Benchmark for LiMnFeF6 (P321)

Curie temperature
- calculated, r²SCAN+U: 162 K
- measured: 112.7 K (β, ferrimagnet; ordering of 2d sublattice, 1a Fe unsplit to 4.2 K, Mössbauer spectroscopy)